First-principles data

Within transition-state theory on ωB97M-V//r²SCAN+rVV10, the reaction C4H12NSi* + H2 → C4H13NSi + H* at a full inhibitor layer of bis(dimethylamino)dimethylsilane (bound by SiMe2(NMe2)2 + H* → SiC4H12N* + C2H7N; 1.8 per nm²) on OH-terminated amorphous Al2O3 (7.2 OH nm⁻²) (10 Pa gas pressure, 1.11 nm² cell) (remark: r2SCAN+rVV10 missed its lab check on layers' densities and losses; one patch of a glass that a learned potential made; the slab has a lower form; with estimated vibrations) is found to have a log10 of the net rate per site in s⁻¹, ignoring competing reactions (150 °C) of -26.8, a log10 of the net rate per site in s⁻¹, ignoring competing reactions (250 °C) of -20.9, a log10 of the net rate per site in s⁻¹, ignoring competing reactions (350 °C) of -16.9 and a log10 of the net rate per site in s⁻¹, ignoring competing reactions (450 °C) of -14.0.
P substituting for Sc at the coincidence interface of Al3Sc(111) with two sheets of graphene (one solute atom per 0.87 nm², matched at 3:16 surface cells, rotated by 30°, graphene strained by 1.8% and 1.8%) was studied in r²SCAN+rVV10 (remark: not checked against measurements; an idealized interface, with no sites tried inside the graphene; the solute relaxes over 1 Å off that site), where its segregation energy from a substitutional site in bulk Al3Sc (negative if bound) (most stable site) equals -2.02 eV.
One CO molecule in SiOCN glass (H atomic fraction 11%, model stoichiometry Si40O40N18C10H14) (most stable location in one simulation box, center-to-nearest-atom distance in undisturbed glass: 3.09 Å, shortest contact: C···H 2.60 Å) was studied in r²SCAN+rVV10 (remark: not checked against measurements; the glass is a bond-switching model; for the intact gas, which may also react with the glass), where its solution energy (from the free gas, negative if bound) equals -0.32 eV and its zero-point correction to the solution energy equals 0.03 eV.
interstitial H atom in the vicinity of the a-HfO2/a-Al2O3 interface (within amorphous Al2O3, 4.6 Å off interface 2, attached to 1 O in charge state q = +1, to 2 Al in charge state q = -1) was studied in HISS (remark: one site in one model; the same calculation in HSE06 missed its lab check), where its transition level above valence band of amorphous HfO2 (+1/-1) equals 4.35 eV.
Within detailed balance with unit sticking on r²SCAN+rVV10//rev-vdW-DF2, c-C(CH3)CH2CH2CH2CH on Al3Sc(111) with mixed Al/Sc termination (remark: the same calculation in rev-vdW-DF2 missed its lab check on binding energies) is found to have a log10 of the desorption rate constant in s⁻¹ (200 °C) of 10.0, a log10 of the desorption rate constant in s⁻¹ (300 °C) of 11.1 and a log10 of the desorption rate constant in s⁻¹ (400 °C) of 11.9.
Within ωB97M-V/SMD//B3LYP-D4, the aqueous cleavage of the Si-Ge bond of Si(OSiH3)(GeH3)2-GeH3 (a cluster model of SiGe under its native oxide) by F⁻ (3 further explicit waters, etchant at 1 mol/L, associative path) (remark: this method missed its lab check) is found to have an electronic energy of the reactant complex relative to the separated reactants of -29.6 kJ/mol, an electronic energy of the first transition state relative to the separated reactants (Si-F forms) of -5.5 kJ/mol, an electronic energy of the first intermediate relative to the separated reactants (adduct) of -36.9 kJ/mol, an electronic energy of the second intermediate relative to the separated reactants (with the bond broken and a new group on the center) of -27.6 kJ/mol, an electronic energy of the third transition state relative to the separated reactants (Si-O forms and H transfer) of 3.8 kJ/mol and an electronic energy of the product complex relative to the separated reactants of -115.1 kJ/mol.
an O vacancy near the interface of amorphous HfO2 on amorphous InGa3Zn2O8 (0.2 Å into the amorphous HfO2 from interface 1, total charge 0, reaction: the O vacancy + H2 → 2 H on its cations) was studied in r²SCAN + transition-state theory with a kT/h prefactor (remark: one path at one site in one model; the products have a lower arrangement; not checked against measurements), where its log10 of the zero-point-corrected reverse rate per second (at 125 °C) equals 2.9 and its log10 of the zero-point-corrected reverse rate per second (at 400 °C) equals 7.2.
The ligand transfer O* + NbCl5 → O-NbCl4* + Cl*, which hands Cl to a top Si atom (originally bonded to 4 O) on amorphous SiO2 with 1.4 free OH per nm² (1.45 nm² cell) was studied in r²SCAN+rVV10 (remark: not checked against measurements; a higher saddle may lie on the way; a lower path may exist; one patch of a glass that a learned potential made; the site is in a strained three-membered ring; the surface is metastable, as it has a lower form), where its activation barrier (from the adsorbed state) equals 0.89 eV, its transition-state energy (relative to the separated reactants) equals -0.09 eV, its reverse barrier equals 1.65 eV and its overall barrier (largest rise from any state to a later one) equals 0.89 eV.